{"compound": "clean β-Ga2O3(010) surface", "system": "Si atom (in C4H12NSi; bonded to N and 2 C, and to O of the surface) of reacted SiMe2(NMe2)2 (split into C4H12NSi (on Ga and O) and C2H6N (on Ga)), coverage 0.73 per nm²", "method": "HSE06 ΔSCF on r2SCAN+rVV10 geometries", "remark": "not checked against measurements; the surface is metastable, as it has a lower form; other products may be lower", "Si 2p3/2 core-level shift (CLS) referenced to Si with 2 N and 2 C bonded neighbours in an isolated SiMe2(NMe2)2 molecule [eV]": 1.78}
{"compound": "pristine monoclinic HfO2(-111)", "system": "Si atom (bonded to 3 H and Si, and to O of the surface) of intact adsorbed Si2H6, coverage 0.76 per nm²", "method": "HSE06 ΔSCF on r2SCAN+rVV10 geometries", "remark": "not checked against measurements; at best metastable, as a reacted form is lower", "Si 2p3/2 binding energy shift relative to Si bonded to 3 H and Si in gas-phase Si2H6 [eV]": -0.69}
{"compound": "clean β-Si3N4(10-10) surface", "system": "Si atom (bonded to 3 C and N) of intact adsorbed SiMe3(NMe2), coverage 0.76 per nm²", "method": "HSE06 ΔSCF on r2SCAN+rVV10 geometries", "remark": "not checked against measurements; a bond of the surface opens", "Si 2p3/2 XPS chemical shift vs. Si bonded to N and 3 C in gas-phase DMATMS [eV]": 1.37}
{"compound": "α-cristobalite SiO2(101) with 4.9 single silanols per nm²", "system": "Si atom (in C4H12NO3Si; bonded to H, O and N, and to O of the surface) of the adsorbed product of the step O-SiH2(NHtBu)* + O3 → O-SiH(NHtBu)(OOOH)* (earlier: SiH2(NHtBu)2 binds at O-H and loses NHtBu as tBuNH2), coverage 0.61 per nm²", "method": "r2SCAN ΔSCF on r2SCAN+rVV10 geometries", "remark": "not checked against measurements; the product may have lower forms", "core-level Si 2p3/2 binding-energy shift (relative to Si bonded to 2 H and 2 N in gaseous SiH2(NHtBu)2) [eV]": 1.58, "initial-state part of the Si 2p3/2 shift (relative to Si bonded to 2 H and 2 N in gaseous SiH2(NHtBu)2) [eV]": 2.01, "final-state (screening) part of the Si 2p3/2 shift (relative to Si bonded to 2 H and 2 N in gaseous SiH2(NHtBu)2) [eV]": -0.43}
{"compound": "unterminated 4H-SiC(11-20) surface", "system": "Si atom (bonded to 3 C and Cl) of intact adsorbed SiMe3Cl, coverage 0.93 per nm²", "method": "PBEsol ΔSCF on r2SCAN+rVV10 geometries", "remark": "not checked against measurements; at best metastable, as a reacted form is lower; less sure, as electrons probably drifted into a level that the hole pulls down", "ΔBE(Si 2p3/2) vs. Si bonded to 3 C and 1 Cl in Me3SiCl(g) [eV]": 0.15}
{"compound": "(0001)-oriented wurtzite-phase ZnO, surface-hydroxylated to 5.6 bridging OH groups/nm²", "system": "Si atom (in Cl5Si2; bonded to 3 Cl and Si) of reacted Si2Cl6 (split into Cl5Si2 (on O) and Cl (on Zn)), coverage 0.92 per nm²", "method": "HSE06 ΔSCF on r2SCAN+rVV10 geometries", "remark": "not checked against measurements; the slab has an unscreened polarization field; other products may be lower", "Si 2p3/2 binding energy shift relative to Si bonded to 3 Cl and Si in gas-phase Si2Cl6 [eV]": -2.66}
{"compound": "bare Ge(100), with buckled dimers (p(2×2))", "system": "Si atom (bonded to 4 O) of intact adsorbed Si(OEt)4, coverage 0.78 per nm²", "method": "r2SCAN ΔSCF on r2SCAN+rVV10 geometries", "remark": "not checked against measurements", "core-level Si 2p3/2 binding-energy shift (relative to Si bonded to 4 O in gaseous Si(OEt)4) [eV]": 0.33, "initial-state part of the Si 2p3/2 shift (relative to Si bonded to 4 O in gaseous Si(OEt)4) [eV]": 1.68, "final-state (screening) part of the Si 2p3/2 shift (relative to Si bonded to 4 O in gaseous Si(OEt)4) [eV]": -1.35}
{"compound": "pristine copper (100) substrate", "system": "Si atom (in Cl5Si2; bonded to 2 Cl and Si, and to 2 Cu of the surface) of reacted Si2Cl6 (split into Cl5Si2 (on Cu) and Cl (on Cu)), coverage 0.99 per nm²", "method": "RPBE ΔSCF on r2SCAN+rVV10 geometries", "remark": "not checked against measurements; other products may be lower", "Si 2p3/2 binding energy shift with respect to Si bound to 3 Cl and another Si in gaseous Si2Cl6 (adsorbate-free surface's work function added) [eV]": -3.63}
{"compound": "hydroxylated hexagonal La2O3(0001) (10.0 OH/nm²)", "system": "Si atom (in Cl2HSi; bonded to H and 2 Cl, and to O of the surface) of reacted SiHCl3 (split into Cl2HSi (on O) and Cl (on La)), coverage 0.83 per nm²", "method": "PBEsol ΔSCF on r2SCAN+rVV10 geometries", "remark": "not checked against measurements; one of several forms of this termination; the surface is metastable, as it has a lower form; other products may be lower; a little less sure, as it converged slowly", "Si 2p3/2 core-level shift relative to Si bonded to H and 3 Cl in gas-phase SiHCl3 [eV]": -3.16}
{"compound": "hydroxyl-covered (0001) face of alpha-Al2O3 bearing 15.3 bridged OH groups per square nanometre", "system": "Si atom (in a molecule with no bond to the surface; bonded to N and 3 C) of intact adsorbed SiMe3(NMe2), coverage 0.73 per nm²", "method": "r2SCAN ΔSCF on r2SCAN+rVV10 geometries", "remark": "not checked against measurements", "Si 2p3/2 XPS chemical shift vs. Si bonded to N and 3 C in gas-phase DMATMS [eV]": -0.59, "initial-state term of the Si 2p3/2 core-level binding-energy shift relative to Si with one N and 3 C neighbours in gaseous dimethylaminotrimethylsilane [eV]": 0.17, "final-state (screening) contribution to the Si 2p3/2 binding-energy shift relative to Si bonded to N and 3 C in gaseous SiMe3(NMe2) [eV]": -0.76}
{"compound": "GaN(0001), with OH on three in four of the top Ga atoms and H2O on the rest", "system": "Si atom (in SiH3; bonded to 3 H, and to O of the surface) of the adsorbed product of the step O-H* + SiH3(NiPr2) → O-SiH3* + HNiPr2, coverage 0.95 per nm²", "method": "PBEsol ΔSCF on r2SCAN+rVV10 geometries", "remark": "not checked against measurements; the slab has an unscreened polarization field; the surface is metastable, as it has a lower form; the product may have lower forms", "Si 2p3/2 core-level shift with respect to gaseous SiH3(NiPr2) (its Si bound to 3 H and N) [eV]": -0.66}
{"compound": "bare Al(111)", "system": "Si atom (in SiH3; bonded to 3 H, and to Al of the surface) of the adsorbed product of the step SiH4 → SiH3* + H*, coverage 0.91 per nm²", "method": "r2SCAN ΔSCF on r2SCAN+rVV10 geometries", "remark": "not checked against measurements; the product may have lower forms", "XPS chemical shift of Si 2p3/2 vs. Si bonded to 4 H in SiH4(g) (adsorbate-free surface work function added) [eV]": -3.83, "Si 2p3/2 binding-energy shift excluding final-state relaxation, with the pre-adsorption surface work function added (reference: Si bonded to 4 H in gas-phase SiH4) [eV]": -0.52, "final-state (FS) term of the Si 2p3/2 CLS (ref. Si bound to 4 H in SiH4 gas, adsorbate-free surface WF added) [eV]": -3.31}
{"compound": "clean TiN(100) surface", "system": "Si atom (bonded to 3 H and N, and to N of the surface) of intact adsorbed SiH3(NMe2), coverage 0.86 per nm²", "method": "PBEsol ΔSCF on r2SCAN+rVV10 geometries", "remark": "not checked against measurements", "core-level Si 2p3/2 binding-energy shift (relative to Si bonded to 3 H and N in gaseous SiH3(NMe2), after adding the adsorbate-free surface's work function) [eV]": -2.30}
{"compound": "OH- and H-passivated Si(100)-2×1 (one of each per dimer, OH lining one side of the row and H the other)", "system": "Si atom (in Cl4Si2; bonded to 3 Cl and Si) of the adsorbed product of the step O-H* + O-Si(SiCl3)Cl2* → (O)2Si(SiCl3)Cl* + HCl (earlier: Si2Cl6 binds at O-H and loses Cl as HCl; SiCl3 = trichlorosilyl), coverage 0.85 per nm²", "method": "HSE06 ΔSCF on r2SCAN+rVV10 geometries", "remark": "not checked against measurements; the surface is metastable, as it has a lower form; the product may have lower forms", "Si 2p3/2 binding energy shift relative to Si bonded to 3 Cl and Si in gas-phase Si2Cl6 [eV]": -1.76}
{"compound": "hydroxylated (001) surface of anatase TiO2 with 4.7 terminal OH groups per nm²", "system": "Si atom (in C7H20NSi, which has no bond to the surface; bonded to 3 C and N) of reacted SiMe3(NEt2) (turned into C7H20NSi (with H from the slab, with no bond to the surface)), coverage 0.78 per nm²", "method": "HSE06 ΔSCF on r2SCAN+rVV10 geometries", "remark": "not checked against measurements; the real surface's full reconstruction is left out; other products may be lower", "core-level Si 2p3/2 binding-energy shift (relative to Si bonded to N and 3 C in gaseous SiMe3(NEt2)) [eV]": 1.58}
{"compound": "distorted, bare (100) slab of cubic TaN", "system": "Si atom (bonded to 2 H and 2 N, and to N of the surface) of intact adsorbed SiH2(NHtBu)2, coverage 0.65 per nm²", "method": "RPBE ΔSCF on r2SCAN+rVV10 geometries", "remark": "not checked against measurements; the thin slab distorts; the surface is metastable, as it has a lower form; the slab is probably too thin, so it may be 0.4 eV off", "core-level Si 2p3/2 binding-energy shift (relative to Si bonded to 2 H and 2 N in gaseous SiH2(NHtBu)2, after adding the adsorbate-free surface's work function) [eV]": -0.71}
{"compound": "pristine tantalum (110) substrate", "system": "Si atom (in SiH2; bonded to 2 H, and to 3 Ta of the surface) of the adsorbed product of the step SiH2Cl* → SiH2* + Cl* (earlier: SiH2Cl2 dissociates at its bond to Cl), coverage 0.81 per nm²", "method": "RPBE ΔSCF on r2SCAN+rVV10 geometries", "remark": "not checked against measurements; the product may have lower forms", "vacuum-referenced Si 2p3/2 binding-energy shift (work function of the adsorbate-free surface added) vs. gas-phase SiH2Cl2 (Si bonded to 2 H and 2 Cl) [eV]": -5.10}
{"compound": "pristine Si0.5Ge0.5(100) with buckled dimers in a p(2×2) arrangement", "system": "Si atom (bonded to 3 C and N; one of 2 alike) of intact adsorbed SiMe3(NHSiMe3), coverage 0.82 per nm²", "method": "r2SCAN ΔSCF on r2SCAN+rVV10 geometries", "remark": "not checked against measurements; one random arrangement of the alloy", "Si 2p3/2 core-level shift relative to Si bonded to N and 3 C in gas-phase SiMe3(NHSiMe3) [eV]": 0.64, "initial-state part of the Si 2p3/2 shift (relative to Si bonded to N and 3 C in gaseous SiMe3(NHSiMe3)) [eV]": 2.15, "final-state (screening) part of the Si 2p3/2 shift (relative to Si bonded to N and 3 C in gaseous SiMe3(NHSiMe3)) [eV]": -1.51}
{"compound": "hydroxylated monoclinic ZrO2(001), with 7.5 bridging OH per nm²", "system": "Si atom (in C3H9Si; bonded to 3 C, and to O of the surface) of reacted SiMe3Cl (split into C3H9Si (on O) and Cl (on Zr)), coverage 0.93 per nm²", "method": "r2SCAN ΔSCF on r2SCAN+rVV10 geometries", "remark": "not checked against measurements; other products may be lower", "ΔBE(Si 2p3/2) vs. Si bonded to 3 C and 1 Cl in Me3SiCl(g) [eV]": -1.17, "initial-state contribution to the Si 2p3/2 core-level binding-energy shift relative to Si bonded to 3 C and Cl in gaseous SiMe3Cl [eV]": -0.08, "final-state (screening) part of the Si 2p3/2 shift relative to Si bonded to 3 C and Cl in gaseous SiMe3Cl [eV]": -1.09}
{"compound": "pristine platinum (111) substrate", "system": "Si atom (in SiH; bonded to H, and to 3 Pt of the surface; one of 2 alike) of reacted Si2H6 (split into 2 × SiH (on Pt) and 4 × H (on Pt)), coverage 0.94 per nm²", "method": "PBEsol ΔSCF on r2SCAN+rVV10 geometries", "remark": "not checked against measurements; other products may be lower", "Si 2p3/2 binding energy shift with respect to Si bound to 3 H and another Si in gaseous Si2H6 (adsorbate-free surface's work function added) [eV]": -0.99}
{"compound": "0.25 ML O(hcp)/Ru(0001)-(2×2)", "system": "Si atom (in a molecule with no bond to the surface; bonded to O and 3 C) of intact adsorbed SiMe3(OEt), coverage 0.99 per nm²", "method": "RPBE ΔSCF on r2SCAN+rVV10 geometries", "remark": "not checked against measurements; the hole is probably overscreened in this small cell", "core-level Si 2p3/2 binding-energy shift (relative to Si bonded to O and 3 C in gaseous SiMe3(OEt), after adding the adsorbate-free surface's work function) [eV]": -0.23}